HSE06 ΔSCF on r2SCAN+rVV10 geometries run on silanol-terminated SiO2 (α-cristobalite, (101) face) with 4.9 single ≡Si–OH sites per nm², C atom (in a molecule with no bond to the surface; bonded to H and 2 C; one of 5 alike) of intact adsorbed PhSH, surface coverage 0.61 nm⁻² (remark: its lab check passed, but had no case like this) finished: C 1s binding energy (referenced to the vacuum level of the adsorbate-free surface, calibrated to one measured line) = 290.22 eV